Formula, System, Method, Remark, Quadrupole coupling eQVzz/h of ⁶⁷Zn [MHz], Net spin on the atom (in its Voronoi cell) [electrons]
zincite (zinc monoxide), "antimony substitutional on zinc, charge +2, spin 1/2, about C3v symmetry, nucleus: Zn with 4 O at 1.96 to 2.05 Å, 5.16 Å from the atom with the most spin", DD-PBE0 on HSE06 geometries, this charge is never the stable one, 12.7, 0.002